DFT results

At the transition-state theory on HSE06-D3(BJ)//r2SCAN+rVV10 (no better than guessing on published processes) level, the initial uptake of BCl3 with no inhibitor on Si0.5Ge0.5(100)-(2×1), with one Cl on each dimer atom versus amorphous SiO2 with 4.1 OH per nm² (P_prec = 10 Pa) (remark: r2SCAN+rVV10 missed its lab check on sticking probabilities; first steps on ideal surfaces, not a film's selectivity; one patch of a glass that a learned potential made; the limits are for a further step that takes 1 s or no time; the slab has a lower form; this approach missed its lab check on selectivity) shows a lower bound of the base-10 logarithm of the relative uptake rate on chlorine-terminated SiGe versus SiO2 at 400 °C of -23.6, a lower bound of the base-10 logarithm of the relative uptake rate on chlorine-terminated SiGe versus SiO2 at 500 °C of -22.3, a lower bound of the base-10 logarithm of the relative uptake rate on chlorine-terminated SiGe versus SiO2 at 600 °C of -21.2, an upper bound on log₁₀[r_uptake(Cl-terminated SiGe)/r_uptake(SiO2)] at T = 400 °C of -15.6, an upper bound on log₁₀[r_uptake(Cl-terminated SiGe)/r_uptake(SiO2)] at T = 500 °C of -13.6 and an upper bound on log₁₀[r_uptake(Cl-terminated SiGe)/r_uptake(SiO2)] at T = 600 °C of -12.0.